First-principles data

crystal & space group & case & theory & remark & result \\
\hline
Pt2Al3 & P-3m1 & free-standing 0.58 nm diameter [2-1-10] nanowire, 7 atoms per repeat, as Al4Pt3 & PBEsol on rescaled r2SCAN geometries & this method missed its lab check on elements' work functions & work function 4.46 eV \\
fluorinated ZnO(10$\bar{1}$0) (wurtzite) with F at 11.9 per nm² & - & surface Zn atom (bonded to 2 F and 3 O; 1.3 Å below the adsorbate-free surface's top heavy atom) beside reacted XeF2 (split into FXe (on O) and F (on Zn)), adsorbed at an areal density of 0.75/nm² & HSE06 ΔSCF on r2SCAN+rVV10 geometries & its lab check passed, but had no case like this; the surface is metastable, as it has a lower form; its calibration, in a metal, may not carry over; other products may be lower & core-level Zn 2p3/2 binding energy (from the vacuum level of the adsorbate-free surface, calibrated to one measured line) 1028.69 eV \\
amorphous In-Ga oxide (In:Ga = 1:1) & - & O atom (bonded to 2 In and 1 Ga at 1.83 to 2.10 Å), defect-free, quenched sample 6 & r2SCAN with semicore states & such values missed their lab check; a learned potential made the glass & quadrupole coupling C_Q of ¹⁷O 4.20 MHz \\
gaseous RhCp(OH2) & - & name: aqua(cyclopentadienyl)rhodium & G0W0@ωB97X-D3(BJ)//ωB97X-D3(BJ) & not checked against measurements & binding energy of occupied level 7 (counted from the highest, with levels of like energy grouped) 9.8 eV; binding energy of occupied level 8 (counted from the highest, with levels of like energy grouped) 12.4 eV; binding energy of occupied level 9 (counted from the highest, with levels of like energy grouped) 12.5 eV; binding energy of occupied level 10 (counted from the highest, with levels of like energy grouped) 12.8 eV; binding energy of occupied level 11 (counted from the highest, with levels of like energy grouped) 13.2 eV; binding energy of occupied level 12 (counted from the highest, with levels of like energy grouped) 14.2 eV \\
hydroxylated ($\bar{1}$11) surface of monoclinic HfO$_{2}$ with 2.3 terminal OH/nm² and 2.3 bridging OH/nm² & - & band of the antisymmetric Mo-O stretch of O bonded to Hf and Mo (2 modes per cell) at the reacting site before the step O-H* + O-MoO2Cl* → (O)2MoO2* + HCl (earlier: MoO2Cl2 binds at O-H and loses Cl as HCl), computational cell 1.3 nm² in area & rev-vdW-DF2 & not checked against measurements; other bonds also changed, which the equation doesn't show & infrared intensity (per cell, field normal to the surface) 37 km/mol \\
Sb-doped GaAs (F-43m, 6.25% of As sites substituted, 1.4×10²¹ cm⁻³) & - & regularly spaced neutral dopants, constrained to the pristine r2SCAN cell, no SO coupling & r2SCAN & the same calculation in HSE06 missed its lab check & computed change in the band gap on doping (between the host-like band edges) 0.008 eV \\
gaseous SiH3(NsBu2) & - & name: (di-sec-butylamino)silane (DSBAS) & binary-encounter-Bethe (BEB) theory on G0W0 levels//ωB97X-D3(BJ) & not checked against measurements & electron energy at the peak of the ionization cross section 71 eV \\
cubic Ge & Fd$\bar{3}$m & substitutional Ag on the Ge site at the 90° Shockley partial dislocation, Burgers vector 1/6⟨112⟩, line along ⟨110⟩, glide plane (111), core structure: glide set, with the single-period reconstruction, one defect per 16.1 Å of line & r2SCAN & not checked against measurements & transition level above the bulk valence band (0/-1, at the core) 0.12 eV; transition level above the bulk valence band (+1/0, in the bulk) 0.04 eV; transition level above the bulk valence band (0/-1, in the bulk) 0.13 eV \\
HfZrO$_{4}$ & Pc & oxygen–zirconium divacancy (VO–VZr), O site, 2 Hf + 1 Zr neighbours at a mean 2.11 Å, net moment 1 μB at charge +1 and 0 μB at charge 0, metastable form at charge 0 & r2SCAN & from an extrapolated curve; such values missed their lab check & relaxation energy (charge +1, from the geometry of charge 0) 1.11 eV; Huang Rhys factor (charge +1, from the geometry of charge 0) 28 \\
cubic CoSi$_{2}$ & Fm$\bar{3}$m & antisite mixing between the sublattices, order parameter η = 0.89 (η = 1 ordered, η = 0 random), parallel initial spins, ions fixed, isotropic average, Mott two-current model (channel conductivities added) & r2SCAN + Kubo-Greenwood on PBEsol geometries & not checked against measurements; spin mixing could raise it; this functional tends to overestimate metals' moments & residual resistivity 76.5 μΩ cm \\
adsorbed Ni monomer on fully F-capped Si(111) (one F per topmost Si) & - & - & transition-state theory on PBEsol with r2SCAN+rVV10's prefactor & the same calculation in r2SCAN+rVV10 missed its lab check on barriers; it lies within the top layers, so is no ordinary adatom; the saddle lies beneath the surface; an idealized termination & rate per path of hopping in the easiest direction (25 °C) 1.8e+10 s⁻¹; rate per path of hopping in the easiest direction (100 °C) 5.5e+10 s⁻¹; rate per path of hopping in the easiest direction (250 °C) 2e+11 s⁻¹ \\
amorphous indium gallium zinc oxide with an atomic ratio of In:Ga:Zn = 2:3:1 & - & In atom (neighbours O at 2.08, 2.11, 2.13, 2.25, 2.31 and 2.35 Å; nearest metal Ga at 3.00 Å; 6.2 Å from the defect) at an O vacancy holding one H (charge 0; as H on metal; the missing O was bonded to 1 In, 2 Ga and 1 Zn; nearest metals Ga at 1.8 Å, Ga at 2.2 Å, In at 2.4 Å, Zn at 2.9 Å and Ga at 3.6 Å) & LAK on r2SCAN geometries & not checked against measurements; a learned potential made the glass; it may ionize in a larger cell; the isotropic part lacks core polarization; this form is never the stable one in HSE06 & isotropic ¹¹⁵In hyperfine coupling 92.0 MHz; principal ¹¹⁵In hyperfine value (smallest in size) 91.0 MHz; principal ¹¹⁵In hyperfine value (middle in size) 91.0 MHz; principal ¹¹⁵In hyperfine value (largest in size) 94.0 MHz \\
intermediate in the gas-phase formation of WH$_{2}$Br$_{3}$ and BH$_{2}$Br from WHBr$_{4}$ and BH$_{3}$ via ligand exchange & - & doublet intermediate bearing both the old and the new bond & PW6B95-D3(BJ)//ωB97X-D3(BJ) & not checked against measurements; strong spin-orbit coupling is left out & enthalpy at 298 K relative to the separated reactants -86.5 kJ/mol \\
antiparallel bilayer of GaSe-type InS on SnSe$_{2}$ in AbC BaaB stacking & - & site order bottom to top, uppercase = anion, coherently strained layers & optB86b-vdW & not checked against measurements & valence band maximum relative to the vacuum above -6.200 eV; conduction band minimum relative to the vacuum above -5.500 eV \\
rutile SnO$_{2}$ & P4$_{2}$/mnm & substitutional calcium on the tin site (CaSn), charge +1, spin 3/2, about Cs symmetry, nucleus: Sn with 6 O at 2.00 to 2.11 Å, 2.09 Å from the atom with the most spin & PBEsol on HSE06 geometries & the ground state is unsure; not a gapped ground state in this method & net spin on the atom (in its Voronoi cell) -0.011 electrons \\
amorphous In-Ga-Zn oxide (In:Ga:Zn = 1:2:1) & - & O atom (bonded to 1 In and 3 Zn; 3.61 Å from the defect) at an O vacancy holding two H (charge 0; as two H on metals; the missing O was bonded to 2 Ga and 1 Zn; nearest metals Ga at 1.7 Å, Zn at 2.6 Å, Ga at 2.6 Å, Ga at 3.1 Å and Ga at 3.1 Å) & r2SCAN & such values missed their lab check; a learned potential made the glass; includes a lasting rearrangement of the glass & quadrupole coupling C_Q of ¹⁷O -2.21 MHz; field-gradient asymmetry η 0.57 \\
(001)-oriented polar orthorhombic Hf$_{0.5}$Zr$_{0.5}$O$_{2}$ film (space group Pca2_1) between two short-circuited VN(110) electrodes & - & 8 cation planes thick, ordered alloy, rock-salt VN strained to fit the film, single domain, polarization counted from cubic fluorite & RPBE on r2SCAN+rVV10 geometries & the same calculation in r2SCAN+rVV10 missed its lab check; the electrode is strained by up to 6.4%; an electrode reconstructed; an interface reacted; includes any change in the interface's bonding & change in the electron barrier on polarization switching (pointing away from the electrode minus toward it) 0.10 eV \\
amorphous In-Zn-O with In:Zn = 1:1 & - & O atom (bonded to 2 In and 2 Zn; 2.83 Å from the defect) at interstitial H (charge +1; as a hydroxyl; nearest metals In at 2.6 Å, In at 2.7 Å, In at 2.8 Å, Zn at 3.0 Å and In at 3.1 Å) & LAK on r2SCAN geometries & such values missed their lab check; a learned potential made the glass & quadrupole coupling C_Q of ¹⁷O -1.89 MHz \\
interstitial H near the Si$_{3}$N$_{4}$/Si(111) interface & - & amorphous Si$_{3}$N$_{4}$ layer, 0.8 Å away from interface 2, bonded to 1 nitrogen when the charge is +1 and to 1 silicon when it is -1 & HSE06 & one site in one model; the H stays a proton, with its electrons on the stack's own atoms; this method missed its lab check & isotropic Si-29 hyperfine coupling of the atom with the most spin (charge state 0) -172.9 MHz \\
monolayer MoS$_{2}$ capped with amorphous Al$_{2}$O$_{3}$ & - & O atom (bonded to 1 S at 1.51 Å and 1 Al at 1.94 Å with an angle of 146°; 0.0 Å from the defect's centre; 0.1 Å into the amorphous Al2O3 from the interface) at an O dangling bond (backed by two Al) (charge +1; 0.1 Å into the amorphous Al2O3 from the interface) in a stack & HSE06 ΔSCF on HSE06+D3(BJ) geometries & atoms' shifts narrowly missed their lab check; one small model of the interface; includes a wider rearrangement of the stack; atoms move off their sites; the defect has rebonded away from its first site & core-level O 1s binding-energy shift (relative to the mean line inside the amorphous Al2O3 without the defect) 1.12 eV \\
fluorinated bixbyite In2O3(111), with 3.4 F per nm² & - & reaction In* + 3 F* + 2 NMe3(g) → In vacancy + InF3(NMe3)2(g) at a top In atom (originally bonded to 3 O and 3 F), 1.78 nm² cell & ωB97M-V//r2SCAN+rVV10 & not checked against measurements & overall reaction energy per atom removed 3.55 eV \\
amorphous Ga-Zn-O with Ga:Zn = 1:5 & - & Zn atom (bonded to 4 O and 1 H; to 4 O without the defect; 1.76 Å from the defect) at interstitial H (charge -1; as H on metal; nearest metals Zn at 1.6 Å, Zn at 1.8 Å, Zn at 3.1 Å, Zn at 3.2 Å and Ga at 3.3 Å) & HSE06 on r2SCAN geometries & such values missed their lab check; a learned potential made the glass; usually not the lowest form at this charge & quadrupole coupling C_Q of ⁶⁷Zn 20.1 MHz \\
uncovered (111) face of platinum & - & Si atom (in SiH2; bonded to 2 H, and to 2 Pt of the surface) of the adsorbed product of the step SiH2Cl* → SiH2* + Cl* (earlier: SiH2Cl2 dissociates at its bond to Cl), adsorbed at an areal density of 0.94/nm² & PBEsol ΔSCF on r2SCAN+rVV10 geometries & its lab check passed, but had no case like this; the program warned about the relaxation's electronic state; the product may have lower forms & core-level Si 2p3/2 binding energy (from the Fermi level, calibrated to one measured line) 99.41 eV \\
reaction TiCpCl3* → Ti(cyclo[CCHCHCHCH])Cl3* + H* on Al-terminated Al3Ti(110) precovered with 5.0 C2H5 per nm² & - & slab area 1.4 × 10⁻¹⁴ cm² per cell & r2SCAN+rVV10//rev-vdW-DF2 & the same calculation in rev-vdW-DF2 missed its lab check on clean surfaces' barriers; the layer rearranges into a higher form than its reference, and a lower one may exist; it binds differently on the clean surface & energy of the transition state less that on the clean surface, both relative to the gas 1.88 eV \\